Simulation summary

[a photodiode's simulation (drift-diffusion, with HSE06's gap and AMSET on r²SCAN's bands)] ilmenite-type zinc metastannate (space group R-3): bandwidth × quantum efficiency = 0.00 GHz
[a photodiode's simulation (drift-diffusion, with HSE06's gap and AMSET on r²SCAN's bands)] alpha-alumina (space group R-3c): bandwidth × quantum efficiency = 0.00 GHz, QE at 193 nm = 0.00 %
[a photodiode's simulation (drift-diffusion, with HSE06's gap and carriers and r²SCAN+rVV10's spectrum)] LaGaTe2 (space group P21/m): bandwidth × quantum efficiency = 0.00 GHz, QE at 940 nm = 0.00 %
[a photodiode's simulation (drift-diffusion, with HSE06's gap and carriers and r²SCAN+rVV10's spectrum)] KIrS2 (space group R-3m): bandwidth × quantum efficiency = 0.00 GHz, QE at 850 nm = 0.00 %
[a photodiode's simulation (drift-diffusion, with HSE06's gap and carriers and r²SCAN+rVV10's spectrum)] KSb2Se4 (space group P-1): bandwidth × quantum efficiency = 0.00 GHz, QE at 940 nm = 0.00 %
[a photodiode's simulation (drift-diffusion, with HSE06's gap and AMSET on r²SCAN's bands)] Cs2Na2B10O17 (space group C2/c): bandwidth × quantum efficiency = 0.00 GHz, QE at 193 nm = 0.00 %
[a photodiode's simulation (drift-diffusion, with HSE06's gap and AMSET on r²SCAN's bands)] 1T-zirconium disulfide: bandwidth × quantum efficiency = 0.00 GHz, QE at 780 nm = 0.00 %
[a photodiode's simulation (drift-diffusion, with HSE06's gap and AMSET on r²SCAN's bands)] sodium metaborate (NaBO2) (space group R-3c): bandwidth × quantum efficiency = 0.00 GHz, QE at 248 nm = 0.00 %
[a photodiode's simulation (drift-diffusion, with HSE06's gap and AMSET on r²SCAN's bands)] Na2MgSiO4 (space group Pc): bandwidth × quantum efficiency = 0.00 GHz
[a photodiode's simulation (drift-diffusion, with HSE06's gap and AMSET on r²SCAN's bands)] GeSiO4 (space group I-4): bandwidth × quantum efficiency = 0.00 GHz, QE at 193 nm = 0.00 %
[a photodiode's simulation (drift-diffusion, with HSE06's gap and AMSET on r²SCAN's bands)] Na2Mg2(SO4)3 (space group C2/c): bandwidth × quantum efficiency = 0.00 GHz, QE at 193 nm = 0.00 %
[a photodiode's simulation (drift-diffusion, with HSE06's gap and AMSET on r²SCAN's bands)] Zn2Al2S5 (space group P2_1): bandwidth × quantum efficiency = 0.00 GHz, QE at 355 nm = 0.00 %
[a photodiode's simulation (drift-diffusion, with HSE06's gap and AMSET on r²SCAN's bands)] Mg3ZnS4 (space group P-43m): bandwidth × quantum efficiency = 0.00 GHz, QE at 355 nm = 0.00 %
[a photodiode's simulation (drift-diffusion, with HSE06's gap and carriers and r²SCAN's spectrum)] CaZrN2 (space group R-3m): bandwidth × quantum efficiency = 0.00 GHz
[a photodiode's simulation (drift-diffusion, with HSE06's gap and carriers and r²SCAN+rVV10's spectrum)] Ba3Sr3Sb2N2 (space group P6_3/mmc): bandwidth × quantum efficiency = 0.00 GHz, QE at 980 nm = 0.00 %